Simulation summary

Pb5MgTeSe3S2 (space group I4mm, #107)
functional: N12
remark: doubtful: it includes the strain energy of another functional's geometry
energy of mixing from Pb5MgSe3S3 and Pb5MgTe3Se3 in the P4/mmm structure: 9.539 meV/atom